DFT results

vdW-DF3-opt1 run on LaIr2B2C (space group I4/mmm) finished: DOS near E_F (about ±0.2 eV) = 0.395 states/eV per atom